Simulation summary

compound & symmetry & case & theory & remark & result \\
\hline
antiperovskite Sr3SnO & Pm-3m & (100) surface, ending in Sr2O over SrSn and, on the other side, ending in SrSn over Sr2O & r²SCAN+rVV10 & - & avg. surface energy γ_s 0.98 J/m2; average of the principal surface stresses (mean of both faces, tension positive) 0.8 N/m \\
(001)-oriented DyMoO4Cl surface & C2/m, monoclinic & Cl-terminated, with Dy, 2 O, O and Mo beneath, from the bulk band edges & DFT-HSE06 & 4f levels left out & E_vac − E_VBM 9.6 eV \\
ZnSnAsP & I2_12_12_1, orthorhombic & tin-on-zinc antisite & r²SCAN with HSE06 band edges & further charges may be stable & E(2+/+) - E_VBM 1.09 eV; E_CBM - E(2+/+) 0.04 eV \\
Ba3Au4Ga4 & Immm & (100) surface, ending in Ba3Au4Ga4 over Ba3Au4Ga4 & DFT-r2SCAN & - & mean in-plane tensile surface stress 0.6 N/m \\
(110)-oriented cubic YSn3 surface & - & terminated by half a layer of Sn, with YSn beneath & DFT-r2SCAN & - & WF 4.2 eV \\
(0001)-oriented YbHgSn surface & P6_3mc, hexagonal & terminated by half a layer of Yb, with Hg beneath and, on the other side, terminated by half a layer of Yb, with Sn beneath & DFT-r2SCAN & - & avg. surface energy γ_s 0.90 J/m2; average of the principal surface stresses (mean of both faces, tension positive) 0.2 N/m \\
MgGe2O5 & P-1, triclinic & oxygen vacancy, atomic position 2i: 0.12, 0.95, 0.25 & r²SCAN with HSE06 band edges & further charges may be stable & photoluminescence linewidth at room temperature for recombination of a valence-band hole with the defect in charge state 0 0.73 eV \\
AlS & R-3m & - & r²SCAN+rVV10 & - & E_hull 48 meV per atom; cohesive energy 4.41 eV atom⁻¹; ρ 2.24 g/cm³ \\
(001)-oriented CaRuO4 surface & Pbcn, orthorhombic & O-terminated, with O and CaRu beneath & DFT-r2SCAN & - & surface formation energy 0.6 J/m2 \\
MgZn7Se8 & F-43m, cubic & selenium vacancy, Wyckoff site 16e at 0.63, 0.63, 0.63, growth conditions giving the lowest defect formation energy & r²SCAN with HSE06 band edges & further charges may be stable & E_form (E_F at midgap) 1.74 eV \\
stumpflite (PtSb) & - & (10-10) facet, Sb-terminated, with 2 Pt beneath & DFT-r2SCAN & - & surface formation energy 0.6 J/m2 \\
(001)-oriented In2O3 surface & Pbca, orthorhombic & O-terminated, with In and O beneath & DFT-r2SCAN & - & outward displacement of the outermost O atoms relative to the slab centre -0.04 Å \\